DFT results

* ordered CaSe₀.₂₅Te₀.₇₅ (Cmmm): PBEsol (remark: without LO-TO splitting) top zone-centre optical mode 240 cm-1
* Nb3Ni2 (I4/mmm): PBEsol (remark: without LO-TO splitting) top zone-centre optical mode 236 cm-1
* rock-salt NbC (Fm-3m): MEAM (force field) (remark: without LO-TO splitting) top zone-centre optical mode 530 cm-1; vs experiment: zone-centre TO phonon = 17 THz (zone-centre optical mode, TO and LO not distinguished)
* Sr₂Cu₂HgO₂Se₂ (I4/mmm): HISS (remark: without LO-TO splitting) top zone-centre optical mode 594 cm-1